Calculated properties

- K₃AlAs₂ in P1̄, #2: HSE06 calculated band gap 1.16 eV
- EuGaF₆ in Fm3̄m, #225: r2SCAN mean electron effective mass 13.00 electron masses